| crystal | case | functional | shortest bond from adsorbate S to surface Ir [Å] |
|---|---|---|---|
| H2S on a (2×2)-O overlayer at fcc hollows on Ir(111), θ_O = 1/4 ML | coverage 0.98 × 10¹⁴ cm⁻², molecular state | RPBE | 2.37 |